formula & space group & system & functional & static dielectric constant ε$_{0}$ & experimental value \\
\hline
MgO & Fm-3m & +2% biaxial strain in the (001) plane & DFT (PBEsol) & 11.4 & unstrained MgO (cubic, Fm-3m): static permittivity 9.65 (298 K) \\
HfSnO$_{4}$ & Cmmm, orthorhombic & +1.6% isotropic strain within the (010) plane & DFT (PBEsol) & 19.0 & - \\